DFT results

Within r2SCAN+U shifted to the HSE06 gap, LiFeV(PO4)2F2 (space group P1, No. 1) is found to have a n(0) of 1.83, an optical dielectric constant of 3.34, a n(589 nm) of 1.89, an optical birefringence (λ → ∞) of 0.273, a birefringence value (Δn) at λ = 589 nm of 0.344 and a V-number of 16.
Within r2SCAN+rVV10 shifted to the HSE06 gap, Ag2SiTe3 (space group Cmc21, No. 36) is found to have a n(0) of 3.10, an optical dielectric constant of 9.62, a n(589 nm) of 3.33, an optical birefringence (λ → ∞) of 0.197, a birefringence value (Δn) at λ = 589 nm of 0.665 and a photon energy at which the direct absorption coefficient reaches 1 μm⁻¹ of 1.40 eV.
ScPuCl5 (space group C2/c) was studied in r2SCAN+rVV10 shifted to the HSE06 gap, where its n(0) equals 2.74, its optical dielectric constant equals 7.48, its n(589 nm) equals 1.62, its optical birefringence (λ → ∞) equals 0.835, its birefringence value (Δn) at λ = 589 nm equals 0.405 and its photon energy at which the direct absorption coefficient reaches 1 μm⁻¹ equals 0.67 eV.
K2La2US6 (space group C2/m) was studied in r2SCAN+rVV10 shifted to the HSE06 gap, where its n(0) equals 2.04, its optical dielectric constant equals 4.15, its n(589 nm) equals 2.11, its optical birefringence (λ → ∞) equals 0.160, its birefringence value (Δn) at λ = 589 nm equals 0.188 and its V-number equals 20.